Computed values

a-InGaZnO4 cooled at a rate of 270 × 10¹² K/s, H atom (of a hydroxyl; nearest O at 0.983 and 1.79 Å; its O has Ga at 1.87 Å (which has 4 O), In at 2.26 Å (6 O)) at interstitial H (charge +1; as a hydroxyl; nearest metals Ga at 2.4 Å, Ga at 2.6 Å, In at 2.7 Å, In at 2.8 Å and Ga at 2.9 Å) | HSE06 on r2SCAN geometries (remark: such values missed their lab check, which had only other elements; a learned potential made the glass) | ²H quadrupole coupling constant C_Q: 0.235 MHz | asymmetry parameter of the nuclear quadrupole interaction: 0.07